DFT results

Formula	Functional	E$_b$(CO) [kJ mol⁻¹]	E$_b$(N$_2$) [kJ mol⁻¹]	E$_b$(CO$_2$) [kJ mol⁻¹]	PLD [Å]
copper form of gallium-substituted FER-type silica with 0 Ge	r2SCAN-D4	162	78.3	47.1	3.9